Simulation summary

Compound & Case & Functional & Remark & Reverse reaction barrier with respect to separately adsorbed products [eV] \\
\hline
HCOOH(ads) → CHOH(ads) + O(ads) on Ru(0001) at a C2H5 precoverage of 4.9 nm⁻² & A = 1.02 nm² & optB88-vdW//rev-vdW-DF2 & the same calculation in rev-vdW-DF2 missed its lab check on clean surfaces' barriers; the layer rearranges into a higher form than its reference, and a lower one may exist; an adsorbed state may be short-lived; the layer has a lower arrangement that the search missed; the barrier may be too high, as the path starts above the reactants' lowest state; the search may have missed a lower arrangement of the layer & 1.52 \\